- surface formed when 15.6 F atoms per nm² are added to clean Ge(100) with p(2×2) dimer buckling, recoil ejection of GeF3 from the surface, single trajectory, recoil energy 3.807 eV, whole GeF3 group kicked along the outward surface normal, 1 Ge–Ge bond to the surface, group's Ge atom 1.12 Å below the topmost atom, 1.28 nm² cell, 0 K: r²SCAN molecular dynamics maximum restoring force on GeF3 2.14 eV/Å, GeF3 rise at max. force 0.620 angstrom, angle between the GeF3 velocity and the surface normal at the moment of escape 12 degrees, translational kinetic energy of GeF3 parallel to the surface at the moment of escape 0.02 eV, rovibrational kinetic energy of GeF3 as it clears the surface 0.07 eV, slab KE as the GeF3 fragment clears the surface 0.19 eV